Calculations on the (Va_Ge + Fᵢ) complex in α-Ge (at the measured lattice, charge -2, spin 1/2, about C1 symmetry, nucleus: Ge with 4 Ge at 2.46 to 2.49 Å, 4.26 Å from the atom with the most spin) with DFT-HSE06 (remark: probably depends on the cell's size; sensitive to the k-mesh; the isotropic part lacks core polarization) yield a ⁷³Ge Fermi contact hyperfine interaction of -11.6 MHz and a uniaxial part (A∥ − A_iso)/2 of the Ge-73 hyperfine tensor of -1.97 MHz.

With RPBE on rescaled r2SCAN geometries, we obtain for Cᵢ in cubic Pd [Fm3̄m] (CH₄ and H₂ partial pressures of 1 bar each, compound formation neglected) (remark: the same calculation in r2SCAN missed its lab check on heats of solution; run without spin, though r2SCAN would give the crystal moments; beyond the dilute limit, so only a formal value) a base-10 logarithm of the solid solubility of carbon at 800 °C in atoms per matrix atom of -1.2.

With DFT-r2SCAN, we obtain for an O atom (bonded to 1 In, 2 Ga and 1 Zn; 3.87 Å from the defect) at an O vacancy holding one H (charge -1; as H on metal; the missing O was bonded to 3 Ga; nearest metals Ga at 1.4 Å, Zn at 2.0 Å, Ga at 2.3 Å, Zn at 3.0 Å and Ga at 3.2 Å) in amorphous In-Ga-Zn-O (In:Ga:Zn = 1:2:1) (remark: such values missed their lab check; a learned potential made the glass; metals trap two of the electrons, and in HSE06 such forms are almost never as stable as charge +1) a ¹⁷O quadrupolar coupling constant C_Q of 2.61 MHz and an EFG tensor asymmetry of 0.87.

Calculations on an isolated copper adatom on the (110) surface of tungsten subjected to 3% tensile biaxial strain with transition-state theory on RPBE with r2SCAN+rVV10's prefactor (remark: not checked against measurements) yield a hopping rate per path in the easiest direction at 25 °C of 1.7e+07 s⁻¹, a hopping rate per path in the easiest direction at 100 °C of 1.5e+08 s⁻¹, a hopping rate per path in the easiest direction at 250 °C of 1.7e+09 s⁻¹ and a hopping rate per path in the easiest direction at 400 °C of 6.7e+09 s⁻¹.

With DD-PBE0 on HSE06 geometries, we obtain for the (Si_Ga + Va_Zn) complex in monoclinic InGaZnO₄ [P2/m] (Ga and Zn ordered in rows, charge 0, spin 1/2, about C1 symmetry, nucleus: Ga with 5 O at 1.87 to 2.18 Å, 1.89 Å from the atom with the most spin) (remark: this charge is never the stable one) a ⁶⁹Ga quadrupole coupling constant of -11.4 MHz and a net unpaired spin inside the atomic Voronoi polyhedron of -0.009 electrons.

Calculations on the Ru adatom on hcp Ru(0001) (unreconstructed) with DFT-r2SCAN (remark: not checked against measurements; uses lower magnetic states in which it wasn't relaxed) yield a formation energy, with the bulk as the reference state of 1.32 eV.

With PBE0-D3(BJ), we obtain for the gas-phase reaction InMe2(NHtBu) → InMe2 + NHtBu an In-N bond length to the leaving ligand in the reactant of 2.030 angstrom, a total Wiberg-Mayer bond order to the dissociating ligand of 0.97, a relaxed bond stiffness (inverse compliance) of the bond being cleaved of 273 N/m, a net charge on the dissociating ligand in the undissociated reactant from Bader analysis of -0.56 e and a non-ZPE-corrected dissociation energy to fragments in their unrelaxed geometries of 300 kJ/mol.

With binary-encounter-Bethe (BEB) theory on Hartree-Fock orbitals with an ωB97M-V threshold, we obtain for gaseous TaMeCl (name: chloro(methyl)tantalum) (remark: not checked against measurements; Hartree-Fock's electronic state may differ from DFT's; a ground state's spin is unsure) an electron-impact TICS at 50 eV of 11.4 Å², an electron-impact TICS at 70 eV of 11.7 Å², an electron-impact TICS at 100 eV of 11.1 Å², an electron-impact TICS at 200 eV of 8.58 Å², an electron-impact TICS at 500 eV of 4.93 Å² and an electron-impact TICS at 1000 eV of 2.96 Å².

With DD-r2SCAN, we obtain for the (Va_O + Hᵢ) complex in β-Ga₂O₃ (O site with Ga coordination number 3 and average bond distance 1.91 Å, supercell moment 1 μB for charge +2, 0 μB for charge +1, metastable atomic arrangement for charge +2) (remark: one charge is never the lowest (negative U); the pair isn't bound at some charges; from an extrapolated curve; such barriers missed their lab check, and real ones can be far lower) a Marcus barrier for electron capture in charge state +2 of 2.30 eV.

With scalar-relativistic MP2, we obtain for a single gas-phase pair of neutral Si and V atoms (lowest state found, impact parameter b = 0, vs. Ecm) (remark: not checked against measurements) a distance of closest approach at 1000 eV of 0.4397 angstrom and a distance of closest approach at 3000 eV of 0.2879 angstrom.

Calculations on the Σ3 (331)/(5 5 11)[1-10] asymmetric tilt grain boundary in fcc Al with DFT-r2SCAN (remark: this method missed its lab check) yield a GB energy of 0.278 J m⁻² and a ΔV/A of 0.20 angstrom.

Calculations on a freestanding HfO₂ membrane with (101) faces and 8 cation layers, derived from the polar oIII polymorph (Pca2_1) (polarization along c, per 36 Å² cell: 1 H₂O on each side, 1 H⁺ removed from the positive side and added to the negative side) with one-shot HSE06 on r2SCAN+rVV10 orbitals and geometries (remark: not checked against measurements; sensitive to the arrangement of H) yield a change in ionization potential relative to the bare film (from the bulk VBM, averaged over both surfaces) of -0.28 eV.

Calculations on the precursor complex for the gas-phase TaI₅ + SiH₂ → Ta(SiH₂I)I₄ insertion (total electron spin 0) with ωB97M-V//ωB97X-D3(BJ) (remark: not checked against measurements) yield an enthalpy relative to the separated reactants at 298 K of -130.1 kJ/mol.

Calculations on Ta(CH₂)(CH₃)* dissociation to Ta(CH₃)* + CH₂* on TaSi₂(101̄2)-Si with rev-vdW-DF2 (remark: this method puts whole depositions too far uphill; the surface itself rearranges) yield a reaction energy at infinite separation of the adsorbed species of 0.03 eV.

With LAK on r2SCAN geometries, we obtain for crystalline InGaZnO₄ (R3m) at a substitutional Lu doping level of 3.1×10²¹/cm³ (In-site fraction 25%) (crystalline, separate Ga and Zn layers, periodic dopants (q = 0), undoped r2SCAN cell, w/o SOC) (remark: not checked against measurements) a computed band gap of the pristine host of 1.981 eV and a computed occupied–unoccupied gap of the doped cell on the sampled k-grid of 2.257 eV.

Calculations on a parallel bilayer of InSe in AbbA AbbA stacking (sites lettered from the bottom, anions in capitals) with DFT (LDA) (remark: not checked against measurements) yield an energy difference ΔE from the AbbA BccB stacking order of 81.41 meV per unit cell and a spacing of the atomic planes bounding the van der Waals gap of 3.708 angstrom.